Computed values

| Compound | Case | Theory | Remark | Log10 of the rate constant of the reaction from the adsorbed state in s⁻¹ (250 °C) |
|---|---|---|---|---|
| non-crystalline SiO2 with 4.1 surface OH groups per square nanometer | reaction O-[C2H6ClSi]* + Hf(NMe2)4 → O-Hf(NMe2)3* + [C2H6ClSi]NMe2 (Hf(NMe2)4 = tetrakis(dimethylamido)hafnium) at a full inhibitor layer of dichlorodimethylsilane (bound by SiMe2Cl2 + H* → SiC2H6Cl* + HCl; 2.8 per nm²), less one molecule per cell,, 1.45 nm² periodic slab, gas held at 10 Pa | transition-state theory on ωB97M-V//r2SCAN+rVV10 | not checked against measurements; from a constrained structure, not a true saddle; one patch of a glass that a learned potential made; the slab has a lower form; the true top may be higher; with estimated vibrations | 3.3 |